Simulation summary

formula; case; theory; remark; minimum segregation energy over all sites, relative to the most stable bulk Ru site (negative if bound) [eV]
Cl at the (11-23)[1-100] symmetric tilt grain boundary in hcp Ru; 1.21 solute atoms per nm²; RPBE; the same calculation in r2SCAN missed its lab check; -2.00